[ωB97X-D3(BJ)] gas-phase ligand exchange Ru(C2H5)Cp(CO)2 + Al(CH3)3 → Ru(C2H5)(CH3)(CO)2 + Al(CH3)2Cp: d(Ru-C) for the reacting bond of reactant 1 = 2.25 Å, Ru–C Mayer bond order in the first reactant (reacting bond) = 1.82, q(Ru) (Hirshfeld, reactant 1) = 0.33 e, d(Al–C) of the reacting bond in the second reactant = 1.96 Å, Al–C Mayer bond order in the second reactant (reacting bond) = 1.05, Hirshfeld partial charge on the Al atom of the second reactant = 0.59 e
[r2SCAN] Ge DB backed by three Ge atoms near the Ge(001)/GeO2 interface, 1.5 Å into the Ge from interface 2, total charge 0, reaction: Ge• + HF → Ge-F + H (remark: one path at one site in one model; not checked against measurements): reaction energy ΔEr with non-interacting reactants and non-interacting products = 1.71 eV
[RPBE//rev-vdW-DF2] CH3NH* → CH2NH* + H* over the clean Al-terminated D023-ZrAl3(110) surface (remark: not checked against measurements): energy change of the surface reaction, each species adsorbed on its own = 1.14 eV
[RPBE] Al1 Zr1 (space group Cmcm), Zr vacancy neighboring the C interstitial (V_Zr–C_i) (remark: not checked against measurements; only metastable, as the same atoms are lower as a pair): formation energy relative to the most stable C site in the extreme Zr-rich limit, where a native defect has zero formation energy = 3.74 eV, formation energy relative to the most stable C site in the extreme Al-rich limit, where a native defect has zero formation energy = 2.56 eV, formation energy above that of the most favorable C site, for chemical potentials at the middle of their allowed range = 3.15 eV
[r2SCAN] cubic SrTiO3 (space group Pm-3m), Sc on Ti's site: nearest-neighbour Sc–O distance, charge state +1 = 1.98 Å, scandium displacement from the lattice site in the +1 charge state = 0.05 Å
[harmonic transition-state theory on RPBE//rev-vdW-DF2] surface reaction HCOOH_ads → COOH_ads + H_ads on Ir(111) with 2.9 × 10¹⁴ cm⁻² of preadsorbed CH2CHCH2, simulation cell of 1.03 nm² in the surface plane (remark: any barrier to entering the layer is left out): log10 of the reactive sticking probability at 300 °C, assuming no blocking by the layer = -16.9
[CCSD(T)//ωB97X-D3(BJ)] gas-phase dissociative ionization e⁻ + AlCl3(PMe3) → AlCl2(PMe3) + Cl⁺ + 2 e⁻ (remark: not checked against measurements): reaction threshold energy from thermochemistry at 0 K = 18.20 eV
[DD-PBE0 on r2SCAN geometries] single interstitial Ni atom in a-Y2Si2O7, charge state +1, averaged over cells (remark: not checked against measurements; a learned potential made the glass): migration barrier over 10 Å from the lowest-energy site = 1.38 eV
[HISS] monoclinic ZrO2 (space group P21/c), F on O's site, on the O site with 3 Zr neighbours at a mean 2.09 Å, net spin 0 μB at charge +1 and 1 μB at charge 0 (remark: this method missed its lab check): (+1/0) defect level above the top of the valence band = 5.84 eV, (+1/0) defect level below the bottom of the conduction band = 0.30 eV
[RPBE on rescaled r2SCAN geometries] single He atom inserted into amorphous Ti35Si22N43, in one cell, at the highest saddle of the easiest endless path, with nearby atoms Si 1.95, N 1.97, N 1.99, Si 2.09, N 2.25, Ti 2.34, Ti 2.93 Å away, without zero-point energy (remark: not checked against measurements; for H in metallic glasses such barriers are mostly above the measured ones; a learned potential made the glass): permeation activation energy per atom relative to He gas = 2.88 eV, diffusion activation energy ED = 2.19 eV
[RPBE//rev-vdW-DF2] CH2CHC adsorbed on Si-terminated Mo5Si3(110) (remark: the same calculation in rev-vdW-DF2 missed its lab check): ΔE_form (ref. CH4(g) and H2(g)) = 3.93 eV
[rev-vdW-DF2] CoH(PF3)4* → Co(PF3)4* + H* on Co-precovered Co/Si-terminated CoSi(100) (20.5 Co/nm²), simulation cell of 1.56 nm² in the surface plane (remark: this method missed its lab check on clean surfaces' barriers; it binds differently on the clean surface; the clean surface's value is doubtful): ΔΔE_TS (covered − clean, each vs. gas phase) = -0.10 eV
[r2SCAN] titanium aluminide (TiAl) (space group P4/mmm), free-standing 1.39 nm thick (111) film, 6 atomic monolayers, 4-atom cell indexing (remark: magnetic here, unlike the bulk, perhaps spuriously): relaxed interlayer distance between layers 1 and 2 from the top = 2.310 Å, relaxed interlayer distance between layers 2 and 3 from the top = 2.314 Å, relaxed interlayer distance between layers 3 and 4 from the top = 2.313 Å
[B3LYP-D4/C-PCM] the second transition state in the aqueous cleavage of the Si-Ge bond of SiH2(GeH3)-GeH3 (a cluster model of SiGe) by water, 4 further explicit waters, in pure water, direct path with no adduct; at this point: 2 H transfers: distance between the central Si and the leaving Ge = 4.185 Å, imaginary frequency magnitude = 1187 cm⁻¹
[HSE06 (partly with r2SCAN force constants) + T-matrix] β-silicon carbide, H incorporated on the C sublattice (HC), q = +3 (remark: not checked against measurements; the defect's scattering is probably a little low; a charged defect's resonance can depend on the cell's size; from a small supercell, whose images affect the defect strongly; rough, as an atom is too loosely held to be harmonic): lowest phonon resonance frequency (sharp or broad resonance) in the scattering phase shifts = 4.8 THz
[HSE06] wurtzite GaN (space group P63mc), W on Ga's site, charge +1, spin 1, about C3v symmetry, nucleus: N with 4 Ga at 1.93 to 1.96 Å, 4.48 Å from the atom with the most spin, mean of 6 alike: ¹⁴N Fermi contact hyperfine constant = 0.63 MHz, ¹⁴N dipolar HFCC A_dip (A∥ = A_iso + 2A_dip) = 0.11 MHz, quadrupolar coupling constant CQ for nitrogen-14 = 0.08 MHz, spin-up minus spin-down electron count in the atom's Voronoi cell = 0.003 electrons, PAW-sphere p spin population of the atom = 0.002 electrons
[G0W0@ωB97X-D3(BJ)//ωB97X-D3(BJ)] gaseous BCl(NEt2), name: chloro(diethylamido)boron (remark: not checked against measurements): ionization energy of occupied level 7, counted from the highest, degenerate levels grouped = 13.5 eV, ionization energy of occupied level 8, counted from the highest, degenerate levels grouped = 13.5 eV, ionization energy of occupied level 9, counted from the highest, degenerate levels grouped = 13.9 eV, ionization energy of occupied level 10, counted from the highest, degenerate levels grouped = 14.5 eV, ionization energy of occupied level 11, counted from the highest, degenerate levels grouped = 14.8 eV, ionization energy of occupied level 12, counted from the highest, degenerate levels grouped = 15.3 eV
[harmonic transition-state theory on rev-vdW-DF2] the reaction NiCl2* → NiCl* + Cl* on Al/Ni-terminated NiAl(110) precovered with 3.2 CH3CH(CH2)CH3 per nm², 0.94 nm² cell (remark: this method missed its lab check on clean surfaces' barriers): log10(k_rev/s⁻¹) at 300 °C, per site at unit coverages = 6.2
[r2SCAN with HSE06 band edges] Al1 As8 Ga7 (space group F-43m), K incorporated on the Ga sublattice (KGa), ordered alloy, 24g site, 4 As nearest neighbours at a mean 2.46 Å, elemental reservoirs (remark: not converged with the cell's size; not checked against measurements): energy of defect formation with the Fermi level at the gap centre = 3.23 eV, stable charge state q at midgap EF = -1 e
[HSE06] aluminum nitride (AlN), Sb incorporated on the N sublattice (SbN), charge +3, spin 3/2, about C3v symmetry, nucleus: Sb with 4 Al at 2.54 to 2.55 Å, part of the defect and with the most spin (remark: the ground state is unsure; the isotropic part lacks core polarization): isotropic part of the ¹²¹Sb hyperfine tensor = 35.3 MHz, b(¹²¹Sb) (hyperfine convention A∥ = a + 2b) = -8.71 MHz
[ωB97X-D3(BJ)] SiBr4 + CH3CH(CH3)OH → SiBr3OCH(CH3)2 + HBr (gas-phase protonolysis): d(Si-Br) for the reacting bond of reactant 1 = 2.18 Å, Si–Br Mayer bond order in the first reactant (reacting bond) = 1.26, q(Si) (Hirshfeld, reactant 1) = 0.25 e, d(H–O) of the reacting bond in the second reactant = 0.96 Å, H–O Mayer bond order in the second reactant (reacting bond) = 0.98
[r2SCAN+rVV10] bare (111)-oriented rhodium surface, C atom (bonded to 3 H and O; one of 4 alike) of intact adsorbed Ti(OMe)4, surface coverage 1.01 nm⁻²: shortest C–H bond = 1.09 Å, longest C–H bond length = 1.10 Å, interatomic distance between bonded C and O atoms = 1.42 Å, height along the surface normal, measured from the adsorbate-free slab's topmost heavy atom = 2.9 Å
[HISS] H-containing S_C complex near the SiO2/4H-SiC(11-20) interface, distance 2.2 Å from interface 1 into 4H-SiC (remark: one site in one model; not checked against measurements): Eb(H) at constant q = +1 (vs. free H atom, Eb > 0 means bound) = 2.83 eV, Eb(H) at constant q = 0 (vs. free H atom, Eb > 0 means bound) = 1.10 eV, Eb(H) at constant q = -1 (vs. free H atom, Eb > 0 means bound) = 2.11 eV, binding energy with respect to free atomic hydrogen for a mid-gap Fermi level in 4H-SiC (positive means favourable) = 2.83 eV, binding energy relative to an isolated H atom with the Fermi level at the conduction band minimum of 4H-SiC (positive = bound) = 1.76 eV
[HSE06] rhombohedral lanthanum aluminate (space group R-3c), Rh incorporated on the Al sublattice (RhAl) (remark: a charge may not be stable; the carriers may be the host's own): q_max (stable charge states) = 3 e